MnRuO4 (Cmmm, no. 65) by DFT (PBEsol) (remark: doubtful) → density of states within about 0.4 eV of the Fermi level 0.506 states/eV per atom, spin polarisation near the Fermi level 10.76 %, largest spin moment on one atom 2.432 μB